Calculated properties

RPBE on rescaled r2SCAN geometries predicts that one carbon atom introduced into the amorphous Ru80P20 structure (single model cell, deepest site, distances to Ru of 1.94, 1.98, 2.05, 2.10, 2.15, 2.37 Å, excluding zero-point vibrations) (remark: not checked against measurements; a learned potential made the glass) has a dissolution energy at the most stable site, per atom, with diamond as reference of 0.60 eV.
PBEsol on rescaled r2SCAN geometries predicts that one fluorine atom introduced into the amorphous Ta4N structure (not ZPE-corrected, lowest-energy site of one cell, surrounding Ta atoms at 2.04, 2.35 and 2.40 Å) (remark: not checked against measurements; a learned potential made the glass) has an energy change per atom on dissolving from F2 gas into the most stable site of -3.27 eV.
RPBE on rescaled r2SCAN geometries predicts that one nitrogen atom introduced into the amorphous Ru70Ta30 structure (in one cell, at the most stable site, with nearby atoms Ta 2.00, Ta 2.03, Ta 2.05, Ru 2.21, Ru 2.29 Å away, without zero-point energy) (remark: not checked against measurements; the glass itself settled at a site, which makes this unsure; a most stable site has a host atom moved to another place, and a lower one may have been missed; a learned potential made the glass) has an energy change per atom on dissolving from N2 gas into the most stable site of -0.26 eV.
r2SCAN gives one oxygen atom introduced into the amorphous W2N structure (one simulation cell, energetically preferred site, four W atoms at 2.09, 2.16, 2.22 and 2.25 Å, ZPE neglected) (remark: not checked against measurements; a site's energy may be too low, if the glass itself settled; a cell of the glass isn't fully settled; a most stable site has a host atom moved to another place, and a lower one may have been missed; a learned potential made the glass) a solution energy E_sol at the lowest-energy site (per atom, referenced to triplet O2 gas) of -3.74 eV.